Calculated properties

compound	space group	case	functional	result
HfV2PtS8	C2/m	-	r²SCAN	min. optical phonon freq. at Γ (imag. as negative) -124.5 cm⁻¹
TaPd₄	#87	-	MACE-MPA-0 (machine-learned potential)	min. optical phonon freq. at Γ (imag. as negative) 98.98 cm⁻¹
Ag2Al2S2TeSe	P1	-	r²SCAN	min. optical phonon freq. at Γ (imag. as negative) 32.54 cm⁻¹; mean electronic dielectric constant ε_∞ 6.090; direction-averaged n(0) 2.468
NaAgLiSb	P63mc	-	WC	min. optical phonon freq. at Γ (imag. as negative) 51.75 cm⁻¹
TaPt₂	#71	under 12 GPa pressure	EAM (force field)	min. optical phonon freq. at Γ (imag. as negative) 80.77 cm⁻¹
YPt3P	P4mm	-3% biaxial strain in the (001) plane	PBEsol	min. optical phonon freq. at Γ (imag. as negative) 84.55 cm⁻¹
Cd₃Zn₂Se₄Te	#8	-	r²SCAN	min. optical phonon freq. at Γ (imag. as negative) 36.89 cm⁻¹
Hf₂V₃Co	#166	-	r²SCAN	min. optical phonon freq. at Γ (imag. as negative) 101.2 cm⁻¹
La₂Hf₂O₇	#12	-	MACE-MPA-0 (machine-learned potential)	min. optical phonon freq. at Γ (imag. as negative) 72.30 cm⁻¹
TiWCr₂	#225	-	LDA	min. optical phonon freq. at Γ (imag. as negative) 227.3 cm⁻¹
PtCl₃I	#12	+2.4% biaxial strain parallel to (001), zero out-of-plane strain	PET-MAD-S 1.6+D3(BJ) (machine-learned potential)	min. optical phonon freq. at Γ (imag. as negative) 50.57 cm⁻¹
HgZnSSe	#186	-	LDA	min. optical phonon freq. at Γ (imag. as negative) 19.23 cm⁻¹
Ca₂O₂Cl₃	#12	under uniaxial strain of -1% in the [100] direction	PBEsol	min. optical phonon freq. at Γ (imag. as negative) 86.49 cm⁻¹
ZnPbF6	R-3	-	HSE06	min. optical phonon freq. at Γ (imag. as negative) 89.60 cm⁻¹
Cs₂NaRhI₄Br₂	#12	-	PBEsol	min. optical phonon freq. at Γ (imag. as negative) 24.03 cm⁻¹; mean electronic dielectric constant ε_∞ 4.127; direction-averaged n(0) 2.031
Cu₂HgBrCl₂I	#1	-	HSE06	min. optical phonon freq. at Γ (imag. as negative) 31.93 cm⁻¹